1. In3NPAs (P3m1, #156): PET-MAD-S 1.6 (machine-learned potential) (remark: without LO-TO splitting) highest-frequency Γ mode without LO–TO splitting 513 1/cm
2. Cu2CoSn (Fm-3m): AM05 (remark: not the ground state) electronic density of states near the Fermi level (within about 0.2 eV) 0.821 states/eV per atom, average vF 3.658 10⁵ m/s, near-EF spin polarization -49.66 %, largest local magnetic moment (spin contribution) 0.968 μ_B